First-principles data

Task: estimate the r2SCAN meta-GGA result for KNaCa2Cl2Br4 (space group Amm2).
Answer: average distance from Na to its 8 nearest neighbors 3.230 Å

Q: What does DFT (PBEsol) give for In<sub>3</sub>Cd<sub>2</sub>NaBa<sub>6</sub> (space group No. 71)?
A: The average distance from Na to its 8 nearest neighbors is 3.735 Å.